Computed values

With r²SCAN molecular dynamics, we obtain for the recoil ejection of SiF from the surface of Si(111) with one Si-Cl bond per outermost atom, of which 5.2 per nm² are converted to Si-F (1.15 nm² cell, 0 K, initial velocity along the outward normal given to the whole SiF unit, which is anchored by 3 Si-Si bonds and whose Si sits 2.06 Å below the top atom) (remark: this method missed its lab check on differences between elements' cohesive energies; the threshold for a recoil of one of its atoms alone could be quite different) an E_th for recoil ejection of 7.34 eV and a ratio of the threshold recoil energy T_th to the fixed-atom removal energy E_rem of 1.20.

With r²SCAN molecular dynamics, we obtain for the recoil ejection of H from the surface of clean Mo(110) + 14.3 H/nm² (outermost surface H, 3-fold coordinated to Mo, kicked straight out along the normal, lateral cell area 0.84 nm², 0 K) (remark: this method missed its lab check on differences between elements' cohesive energies) an E_th for recoil ejection of 3.22 eV and a ratio of the threshold recoil energy T_th to the fixed-atom removal energy E_rem of 1.02.

Calculations on the recoil ejection of AlF2 from the surface of rearranged amorphous Al2O3 with OH, then modified by adding 5.4 HF per nm² (outward normal recoil direction for the entire AlF2 unit, held by 2 Al-O and 1 Al-F bonds to the surface, Al 1.29 Å below the uppermost atom, 1.11 nm² slab at 0 K) with r²SCAN molecular dynamics (remark: not checked against measurements; may be off, as the trajectory didn't conserve energy well; a weaker kick sends it skimming sideways, and might free it in the end; a learned potential made the glass; the threshold for a recoil of one of its atoms alone could be quite different) yield a recoil energy threshold for removal of Al as AlF3(OH2) of 9.85 eV.